First-principles data

the aqueous oxidation of the In-P bond of In(OH)2(H2O)-PH2 (a cluster model of InP) by H2O2, 4 further explicit waters, etchant at 1 mol/L, multistep oxidation; PBE0-D3(BJ)/SMD//B3LYP-D4 (remark: this method missed its lab check; includes the metal's uptake of water; the metal may hold too few waters); Gibbs energy of the reactant complex relative to the separated reactants (25 °C): -18.4 kJ/mol; Gibbs energy of the first transition state relative to the separated reactants (P-O forms, O-O breaks and 2 H transfers, 25 °C): 78.5 kJ/mol; Gibbs energy of the first intermediate relative to the separated reactants (with the bond whole and no new group other than water on the metal after the oxidant has split, 25 °C): -337.0 kJ/mol; Gibbs energy of the second transition state relative to the separated reactants (2 H transfers, 25 °C): -301.9 kJ/mol; Gibbs energy of the second intermediate relative to the separated reactants (with the bond whole and no new group other than water on the metal after the oxidant has split, 25 °C): -305.8 kJ/mol; Gibbs energy of the third transition state relative to the separated reactants (In-P breaks, 25 °C): -286.4 kJ/mol
wet-etch step in which aqueous OH⁻ breaks the Cd-S bond of the CdS cluster model Cd(OH)(H2O)2-SH, 1 M etchant, +3 explicit H2O, hydrolytic cleavage; r²SCAN-D4/SMD//B3LYP-D4 (remark: this method missed its lab check; includes the metal's uptake of water; the metal may hold too few waters); Gibbs energy of the reactant complex relative to the separated reactants (25 °C): -26.1 kJ/mol; Gibbs energy of the transition state relative to the separated reactants (Cd-O forms and Cd-S breaks, 25 °C): 35.5 kJ/mol; Gibbs energy of the product complex relative to the separated reactants (25 °C): 30.7 kJ/mol